Task: estimate the HSE06 result for Mg₂RhAl₃ [R-3m] (at 20 GPa).
Answer: theoretical Eg 0.00 eV

Q: What does HSE06 give for In₅Ga₂P₆As [R3m]?
A: The theoretical Eg is 0.95 eV.

Q: What does HSE06 give for Cu₃AsSe₄ [P-43m] (ε_[001] = -2%, uniaxial)?
A: The theoretical Eg is 0.00 eV.
When unstrained Cu3AsSe4 (I-42m) is measured, the band gap is 0.88 eV (298 K).

Task: estimate the PBEsol result for ZrPd₂Sb [P6₃/mmc] (with the lattice vectors of ZrNi₂Sb).
Answer: theoretical Eg 0.00 eV

Q: What does PBEsol give for CoGe₂ (cobalt digermanide) [P4₂/mnm] ((001) in-plane biaxial strain of +2%)?
A: The theoretical Eg is 0.00 eV.
Measurements on unstrained CoGe2 (phase not stated) find a band gap of 0 eV (metallic, no gap).

Task: estimate the HSE06 result for MoRuIrO₆ [P-3m1] (at 2 GPa).
Answer: theoretical Eg 0.00 eV

Q: What does HSE06 give for CrN2 [P-6m2]?
A: The theoretical Eg is 0.57 eV.

Task: estimate the r2SCAN result for Au4CuZnGa2 [P4/mmm] (on the lattice of Rh4CuZnGa2).
Answer: theoretical Eg 0.00 eV

Q: What does r2SCANh give for K2CdSnI6 [R3] (+2% biaxial strain in the (0001) plane, other dimensions held)?
A: The theoretical Eg is 2.11 eV.

Task: estimate the HSE06 result for Pb₃Sn₂S₂Te₃ [R3m].
Answer: theoretical Eg 0.60 eV

Task: estimate the evGW0@r2SCAN result for Li₂SnF₆ (lithium hexafluorostannate) [P321] ((10-10) in-plane biaxial strain of +2%).
Answer: theoretical Eg 10.68 eV

Q: What does SOGGA give for Hf₃ScGe₄Sb₄ [P-1]?
A: The theoretical Eg is 0.00 eV.

Q: What does HSEsol give for YSb [Pm-3m] (on the lattice of LaSb)?
A: The theoretical Eg is 0.00 eV.

Task: estimate the HSE06 result for B2 FeCo [Pm-3m].
Answer: theoretical Eg 0.00 eV
Experiment gives FeCo (phase not stated) a band gap of 0 eV (metallic, no gap).

Q: What does HSE06 give for Sn₂Pb₃STe₄ [C2/m]?
A: The theoretical Eg is 0.67 eV.

Q: What does MS2 give for FeCoPtNi [Pmmm]?
A: The theoretical Eg is 0.00 eV.